DFT results

monoclinic NiTi2ZrSi4 in Pm / DFT-r2SCAN / mean distance from Ti to its 8 nearest neighbours: 2.675 Å